DFT results

Ba2Bi2O5 (space group P21/m) by HSE06 => volume 21.8 Å³/atom
Ba2Ga3Ge (space group Fmmm), (111) surface by r2SCAN+rVV10 => surface energy 0.80 J/m2
Ra11Sb10 (space group No. 71) by r2SCAN+rVV10 => net magnetic moment 0.00 μB/atom
InZnAsTe (space group No. 160) by HSE06+D3 => net magnetic moment 0.00 μB/atom
CdNa6Cl8 (space group No. 225) by HSE06 => computed least direct gap 5.62 eV
beryllium chromite (BeCr2O4) (space group No. 62), (2 0 1) facet by r2SCAN+U => surface energy 2.03 J/m2
Zn6Eu11Sb12 (space group No. 12) by r2SCAN+rVV10 => bulk modulus 44 GPa
iron(II) thiocyanate (Fe(SCN)2) (space group No. 12) by r2SCAN+rVV10 => exfoliation energy 14.6 meV/Å², exfoliation energy without the dispersion term 3.43 meV/Å²
Sc5VRu6 (space group Cmmm) by r2SCAN => shear modulus 72 GPa, Young's modulus 189 GPa
Dy4Cu3Ga (space group R-3m) by r2SCAN => bulk modulus 76 GPa
Ti3InN2 (space group No. 194) by r2SCAN => net magnetic moment 0.00 μB/atom
PtCuAsS2 (space group No. 36), point defect V_S (q = 0) by r2SCAN => change of the net moment by a vacancy 0.00 μB
PdBi2O4 (space group No. 130) by r2SCAN => density 8.77 g/cm³, energy above competing phases -15 meV/atom, cohesive energy 3.96 eV/atom; vs experiment: density 8.9 g/cm³ (tetragonal, Bi2CuO4 type, X-ray density, X-ray diffraction)
CuHg2AlS4 (space group I-42m) by r2SCAN => computed least direct gap 0.56 eV
SnMn3C (space group No. 221), (1 0 0) facet by RPBE (remark: relaxed again into space group R-3m, with a volume 8% smaller than its try's) => adsorption energy of C by RPBE 1.67 eV
Al2CoFe4 (space group No. 160), (11-20) facet by r2SCAN => surface energy 2.16 J/m2
CdPt4Pd4 (space group No. 139), (3 0 1) facet by RPBE => adsorption energy of C by RPBE 1.845 eV, adsorption energy of CH3 by RPBE 0.64 eV, adsorption energy of C less that of CH3 by RPBE 1.21 eV
CaGe7P10 (space group No. 1) by r2SCAN => electronic permittivity by r2SCAN 11.75
Au6Rb4Se3S2 (space group No. 157) by r2SCAN+rVV10 => net magnetic moment 0.00 μB/atom
Fe8Co2Ge (space group C2/m) by r2SCAN => net magnetic moment 2.21 μB/atom
OsEu2H5 (space group No. 107) by r2SCAN => largest atomic moment 6.63 μB, magnetisation 0.00 T, size of the spin polarisation at Fermi level 0.00 %, lead of parallel spins over the best other order -12 meV per magnetic atom
CuNb4Si (space group No. 124) by PBEsol => net magnetic moment 0.00 μB/atom
HgAg2SiSeS3 (space group No. 8), point defect Sb_S by the study of a defect (r2SCAN, against HSE06's band edges) => defect's formation energy in mid-gap, under the growth that favours it 1.15 eV
YPSe4 (space group No. 2) by optB86b-vdW => density 4.53 g/cm³, energy above competing phases 24 meV/atom
NaCl-type barium oxide by r2SCAN0 => formation energy -2.75 eV/atom; vs experiment: formation enthalpy -553.5 kJ/mol
InCdSbTe (space group No. 25) by r2SCAN => shear modulus 17 GPa, Young's modulus 45 GPa
zirconium ruthenium phosphide (ZrRuP) (space group No. 62) by r2SCAN+rVV10 => net magnetic moment 0.00 μB/atom
Hf2NiSi2 (space group C2/m) by r2SCAN => net magnetic moment 0.00 μB/atom
BaSi3O4 (space group No. 190) by HSE06 => computed least direct gap 2.47 eV, computed band gap with spin-orbit coupling 2.19 eV
MgSc2O (space group No. 166), (10-14) facet by r2SCAN (remark: on (10−14), nearest to Sc) => energy of H2's fragments side by side in r2SCAN -1.55 eV
HgAcCsTe3 (space group No. 63) by r2SCAN+rVV10 => volume 40.8 Å³/atom
In2CdSiAs4 (space group No. 121) by HSE06+D3 => computed band gap 1.18 eV